Calculations on an N atom (bonded to 2 C and Ta, and to Ta of the surface; N-C 1.47 Å, N-Ta 2.27 Å, N-surface Ta 2.33 Å) of intact adsorbed Ta(NMe2)5 on structurally distorted (100)-oriented cubic TaN with a bare surface (surface coverage 0.65 nm⁻²) with RPBE ΔSCF on r2SCAN+rVV10 geometries (remark: not checked against measurements; the thin slab distorts; the surface is metastable, as it has a lower form; partly dissociated, with a bond stretched by over 18%; the slab is probably too thin, so it may be 0.4 eV off) yield a core-level N 1s binding-energy shift (relative to N bonded to 2 C and Ta in gaseous Ta(NMe2)5, a mean over 5 such atoms, after adding the adsorbate-free surface's work function) of -0.42 eV.
Calculations on the recoil ejection of H from the surface of initially clean Cu(111) with 1.5 H atoms added per nm² (T = 0 K, cell area A = 0.66 nm², outward recoil ⊥ surface, outermost H bound to 3 substrate Cu atoms) with r2SCAN molecular dynamics (remark: not checked against measurements) yield an estimated final outward KE of ejected H following a recoil of 2.719 eV of 0.07 eV and an estimated final outward KE of ejected H following a recoil of 4.003 eV of 1.35 eV.
Calculations on the third intermediate in the aqueous cleavage of the Ti-O bond of TiF3-OSi(OH)3 (a cluster model of a silicate of Ti) by HF2⁻ (3 further explicit waters, etchant at 1 mol/L, a path on which the metal first binds the new group; at this point: with the bond whole and a new group other than water on the metal) with ωB97M-V/SMD//B3LYP-D4 yield a Wiberg bond index of the Ti–O bond to the leaving group of 0.27, an IAO charge on the central Ti atom of 1.66 e and an IAO charge on the leaving O of -0.89 e.
Calculations on the band of the up-and-down vibration of H bonded to three Rh (one mode per cell) at the reacting site before the step Br* + H* → HBr (earlier: HBr dissociates at a bond to H) on clean Rh(111) surface (cell covering 1.0 square nanometres) with rev-vdW-DF2 (remark: such values missed their lab check in r2SCAN+rVV10) yield a harmonic wavenumber of 1115 cm^-1.